DFT results

bare Si(001)-2×1, band of the bend of SiH bonded to two Cl and Ge (the lower in wavenumber of 2 such; one mode per cell) at the reacting site after the step SiH2Cl2(g) → SiHCl2* + H* (at the two atoms of one dimer (bare Ge and bare Ge)), 2.4 nm² supercell; rev-vdW-DF2 (remark: the product may have lower forms); ω_harm 701 1/cm
β-Si3N4(0001) surface terminated with 6.0 NH2 and 6.0 NH per nm², band of the rock of NH2 bonded to Si (one mode per cell) at the reacting site after the step N-HfCl3* + NH3 → N-HfCl2(NH2)* + HCl (earlier: HfCl4 binds at N-H and loses Cl as HCl), 1.5 nm² supercell; rev-vdW-DF2 (remark: such values missed their lab check in r2SCAN+rVV10; the product may have lower forms; less sure, as it couples to atoms that were held); ω_harm 902 1/cm
Q³ α-cristobalite SiO2(101) surface (4.9 SiOH nm⁻²), band of the O-H stretch of weakly hydrogen-bonded OH bonded to Si (one mode per cell) at the reacting site before the step O-H* + InMe3 → O-InMe2* + CH4, 1.6 nm² supercell; r2SCAN+rVV10 (remark: such values missed their lab check in r2SCAN+rVV10); ω_harm 3697 1/cm; harmonic freq. (deuterated, H → D) 2693 1/cm
amorphous Al2O3 with 7.2 OH/nm², band of the symmetric Al-O stretch of OH bonded to two Al (mixed with the skeletal bend at Al bonded to five O; one mode per cell), 1.1 nm² supercell; r2SCAN+rVV10 (remark: such values missed their lab check in r2SCAN+rVV10; one small patch, and a learned potential made the glass; less sure, as it couples to atoms that were held); ω_harm 632 1/cm